Computed values

According to DFT-HSE06, CrGe$_{2}$ (chromium germanide) (P6$_{2}$22) has a lowest Γ-point phonon frequency excluding acoustic modes (imaginary reported as negative) of 120.9 cm⁻¹.
At the MACE-MPA-0 (machine-learned potential) level, H2 O2 Sc1 Y1 (P$\bar{4}$m2) shows an E$_{f}$ of -2.37 eV/atom.
At the DFT-PBEsol level, Cd2ScBiO6 (R3) shows an average volume per atom of 12.9 Å³ per atom.
According to HSE12s, TaNbVN$_{3}$ (tantalum niobium vanadium nitride) (Cm) has a calculated E$_{g}$ of 0.00 eV.
At the LC-ωPBE level, ZnMoO$_{4}$ (zinc molybdenum oxide) (P2/c) (+3% strain along [001], no Poisson relaxation) shows a calculated min. direct gap of 9.239 eV, an E$_{strained}$ − E$_{unstrained}$ of 8.365 meV per atom and a uniaxial stress (+ tensile, − compressive) of 8.004 GPa. When unstrained ZnMoO4 (wolframite, P2/c) is measured, the band gap is 3.22 eV.
At the DFT (LDA) level, NaHSe (sodium hydroselenide) (Amm2) shows a calculated E$_{g}$ of 1.66 eV.
At the PET-OMat-S (machine-learned potential) level, EuIr$_{3}$B$_{2}$ (europium iridium boride) (P6/mmm) shows an average volume per atom of 13.8 Å³ per atom.
According to DFT-PBEsol, SnGe6S3Te4 (Cm) has an E$_{f}$ of -0.17 eV/atom.
At the DFT-HSE06 level, TiCoSi (P4/nmm) shows a calculated E$_{g}$ of 0.00 eV.
According to TASK, CuAu-ordered copper aluminum selenide has a calculated min. direct gap of 2.611 eV. In the lab, CuAlSe2 (I-42d) shows a band gap of 2.6 eV.
According to PBE0, Mg2Zn3SSe4 (R3m) has a calculated min. direct gap of 3.301 eV, a G$_{H}$ of 23.40 GPa, a VRH-averaged elastic modulus E of 61.93 GPa, a C$_{11}$ of 95.86 GPa, a C$_{12}$ of 41.06 GPa and a C$_{13}$ of 35.82 GPa.
At the DFT-r2SCAN level, TaRhNi intermetallic (P6$_{3}$/mmc) shows a phonon-induced electrical resistivity parallel to the basal plane at 300 K of 23.35 μΩ·cm, a c-axis electron-phonon resistivity at 300 K of 27.37 μΩ·cm, an electron-phonon coupling constant λ of 0.141 and a mean free path of electrons at 300 K of 13.25 nm.